Within RPBE//rev-vdW-DF2, C$_2$H$_2$ adsorbed on the Al(CH$_3$)-precovered (7.7 nm⁻²), Al/Co-terminated CoAl(110) surface (supercell area of 0.91 nm²) (remark: the same calculation in rev-vdW-DF2 missed its lab check on clean surfaces) is found to have an energy of adsorption (negative = exothermic) of -0.60 eV and a ΔΔE_ads vs. clean surface (positive = weaker binding) of 1.71 eV.

Within HSE06-D3(BJ)//r2SCAN+rVV10, the reaction Al(NH2)2* + F* + NH3(g) → Al(NH2)3* + HF(g) at a top Al atom (originally bonded to 6 F) on α-AlF$_3$(01$\bar{1}$2), six-coordinated site (1.92 nm² supercell) (remark: not checked against measurements) is found to have a reaction energy ΔE for taking up the ligand of 0.75 eV.

Within rev-vdW-DF2, the band of the C-O stretch of CO bonded to Ni and Rh (2 modes per cell) at the reacting site after the step Ni(CO)4 → Ni(CO)3* + CO* on bare Rh(111) (1.0 nm² cell) (remark: not checked against measurements; the product may have lower forms) is found to have an infrared intensity I$_⊥$ (per cell, field perpendicular to the surface plane) of 86 km/mol.

Within r2SCAN meta-GGA, a Sb-on-Al substitution (SbAl) in rhombohedral perovskite lanthanum aluminium oxide (lowest-energy structure taken separately for each charge) (remark: rough, as the host's stress is far from linear; not checked against measurements) is found to have an algebraically smallest eigenvalue of P$_{ij}$, the elastic dipole tensor, in the 0 charge state (positive if the crystal expands) of 14.9 eV, an intermediate principal elastic dipole component, charge 0 (sign convention: positive = expansive) of 36.2 eV and a largest principal value of the elastic dipole tensor in charge state 0 (positive for lattice expansion) of 36.2 eV.

Within optB88-vdW on rev-vdW-DF2 geometries, an ordered monolayer of the phosphonic acid C4H11O3P (R-PO(OH)2 → RPO3* + H2, R = butyl) on bare (110)-oriented RuAl surface (3.19 molecules/nm², 2 per cell) (remark: not checked against measurements; r2SCAN+rVV10's magnetism here may be an artefact; the molecules pull a cation off the surface, and may etch it) is found to have an energy change per molecule on reaction of the gas with the uncoated surface (negative if energy is released) of -3.15 eV.

The reaction Ge2H6(g) → Ge2H5* + H* (dissociative adsorption; Ge2H5 goes to the Ge atom and H to the Sn atom) at the two atoms of one dimer (bare Ge and bare Sn) on otherwise H-terminated Ge(001)-(2×1) (2.56 nm² supercell) was studied in r2SCAN+rVV10, where its zero-point correction to E$_a$ from the adsorbed state equals -0.08 eV, its ZPE(TS) − ZPE(separated reactants) equals -0.07 eV, its ΔE$_{ZPE}$ of adsorption, prior to reaction equals 0.01 eV and its zero-point vibrational contribution to the energy of reaction, with the separated reactants as the zero of energy and the product as the final state equals 0.00 eV.

Within ωB97M-V//ωB97X-D3(BJ), the abstraction IrCl(CO)$_3$(g) + SiH$_3$(g) → Ir(CO)$_3$(g) + SiH$_3$Cl(g) (remark: this method missed its lab check on activation energies; strong spin-orbit coupling is left out) is found to have a Δ‡H at 298 K (doublet PES, referenced to separated reactants) of -60.5 kJ/mol.

gaseous MoO(Me-amd) (name: (N,N'-dimethylacetamidinato)oxomolybdenum) was studied in binary-encounter-Bethe (BEB) theory on G0W0 levels//ωB97X-D3(BJ) (remark: not checked against measurements), where its 50 eV total electron ionisation (EI) cross-section equals 21.6 Å², its 70 eV total electron ionisation (EI) cross-section equals 22.9 Å², its 100 eV total electron ionisation (EI) cross-section equals 22.4 Å², its 200 eV total electron ionisation (EI) cross-section equals 18.0 Å², its 500 eV total electron ionisation (EI) cross-section equals 10.7 Å² and its 1000 eV total electron ionisation (EI) cross-section equals 6.51 Å².

Within r2SCAN meta-GGA, vacancy-mediated Pt diffusion in rhodium monosilicide (RhSi) (Pnma, orthorhombic) (Si-site species + V_Si pair, cell setting with b < a < c) (remark: not checked against measurements; an upper bound; activation energies built on it missed their lab check) is found to have an E$_m$ along [010] of 0.66 eV, an upper-bound activation energy for migration in three dimensions of 1.94 eV and a maximum saddle-point energy of the dopant-moving jumps, with the lowest dopant–vacancy pair as zero of 0.05 eV.

CH$_3$CH(CH$_3$)OH* → CH$_3$CH(CH$_3$)O* + H* over Mo(110) carrying 1.1 PhMe/nm² (supercell area of 1.75 nm²) was studied in RPBE//rev-vdW-DF2, where its intrinsic activation energy of the surface step, from the adsorbed reactant equals 0.41 eV.

An In-on-Sn substitution (InSn) in rutile tin(IV) oxide (μ$_{tot}$(q = 0) = 1 μB, μ$_{tot}$(q = -1) = 0 μB) was studied in HISS (remark: this method missed its lab check), where its (0/-1) defect level above the top of the valence band equals 1.19 eV and its (0/-1) defect level below the bottom of the conduction band equals 2.86 eV.

Within r2SCAN with a full core hole, the mean spectrum of 8 random O atoms in amorphous ternary oxide containing gallium and zinc in a mole ratio of 1 to 1 (defect-free quenched configuration #1, spectral broadening 1 eV, measured ZnO peak used as the energy calibration standard) (remark: not checked against measurements; a learned potential made the glass) is found to have a X-ray absorption cross section at the single peak of the oxygen K edge of 1.11 Mb.

A Sr-on-Ga substitution (SrGa) in beta-gallium sesquioxide (C2/m, monoclinic) (charge +1, spin 1, on the Ga site with 6 O at a mean 2.00 Å, about Cs symmetry, nucleus: Ga with 4 O at 1.81 to 1.89 Å, 1.89 Å from the atom with the most spin, mean of 2 alike) was studied in PBEsol on HSE06 geometries (remark: a lower, rearranged state exists; the isotropic part lacks core polarization), where its gallium-69 contact hyperfine constant equals -25.4 MHz and its axial hyperfine coupling constant b of ⁶⁹Ga (with A∥ = a + 2b) equals 0.67 MHz.

Within HSE06 hybrid DFT, a Ni-on-In substitution (NiIn) in cubic indium monophosphide (F$\bar{4}$3m, cubic) (μ$_{tot}$(q = 0) = 3 μB, μ$_{tot}$(q = -1) = 2 μB) (remark: such energies were too low in their lab check) is found to have a classical (Franck-Condon) emission energy for radiative electron capture at charge 0 of 0.98 eV, an E$_{opt}$ (vertical), electron photoionization to the conduction band from charge -1 of 1.33 eV and an optical ionization energy (vertical) for hole detrapping from charge 0 of 0.37 eV.

Within LC-ωPBE-D3(BJ)/SMD//B3LYP-D4, the aqueous cleavage of the Si-Br bond of Si(SiH3)3-Br (a cluster model of silicon after a halogen's etch) by water (4 further explicit waters, in pure water, associative path) (remark: this method missed its lab check) is found to have a Gibbs energy change ΔG for forming the prereaction complex from the separated reactants at 25 °C of 26.6 kJ/mol, a ΔG of the adduct intermediate with respect to the separate reactants at 25 °C of 13.9 kJ/mol and a relative Gibbs energy of the post-reaction complex (25 °C, separated reactants as zero) of -5.7 kJ/mol.

The reaction As-Se + HF → As-F + H-Se of one molecule with one As-Se bond in amorphous As$_2$Se$_3$ network (encounter complex before reaction at one typical 2.4 Å bond, first shell of attacked As: 3 Se, of departing Se: 2 As, angle at Se 106°) was studied in r2SCAN+rVV10 (remark: a learned potential made the glass), where its interatomic distance from the attacked As center to the leaving-group Se equals 2.44 Å, its distance between the attacked As and the F of the molecule equals 3.13 Å, its r(F_mol···H_transferred) equals 0.96 Å and its r(leaving Se···transferred H) equals 2.19 Å.